Calculated properties

* orthorhombic Ba<sub>4</sub>BiCl<sub>5</sub> (barium bismuth chloride) (Immm, No. 71): DFT (r2SCAN) formation energy -2.46 eV per atom